## m-HfO$_2$, $\mathrm{O_{i}}$, charge -1, spin 1/2, about C1 symmetry, nucleus: Hf with 8 O at 2.05 to 2.32 Å, 2.18 Å from the atom with the most spin
r2SCAN on HSE06 geometries results
remark: this charge is never the stable one; the isotropic part lacks core polarization
isotropic component of the ¹⁷⁷Hf hyperfine tensor: -19.3 MHz
axial hyperfine constant b of hafnium-177 with A∥ = a + 2b: -0.62 MHz

## monoclinic HfZrO$_4$ (No. 7), $\mathrm{F_{O}}$, polar orthorhombic phase, Hf and Zr in alternate (001) planes, charge 0, spin 1/2, on the O site with 1 Hf and 2 Zr at a mean 2.11 Å, about C1 symmetry, nucleus: Hf with 7 O at 2.04 to 2.27 Å, 3.49 Å from the atom with the most spin
hybrid DFT (HSE06) results
remark: hardly checked against measurements for such a metal; the isotropic part lacks core polarization
isotropic component of the ¹⁷⁷Hf hyperfine tensor: 7.11 MHz
axial hyperfine constant b of hafnium-177 with A∥ = a + 2b: -0.36 MHz

## HfSiO4 (I41/amd), vacancy of Hf, charge +1, spin 1/2, about C1 symmetry, nucleus: Hf with 8 O at 2.11 to 2.29 Å, 4.22 Å from the atom with the most spin
DD-PBE0 on HSE06 geometries results
remark: the state is in doubt; the isotropic part lacks core polarization
isotropic component of the ¹⁷⁷Hf hyperfine tensor: -1.26 MHz
axial hyperfine constant b of hafnium-177 with A∥ = a + 2b: 0.13 MHz